Computed values

Within EAM (force field), CoNi4Cu3 in No. 35 is found to have a lowest zone-center optical phonon frequency (negative if imaginary) of 126.7 cm^-1.

Al7P2As3Sb2 in No. 8 was studied in PET-OMat-S (machine-learned potential), where its lowest zone-center optical phonon frequency (negative if imaginary) equals 52.16 cm^-1.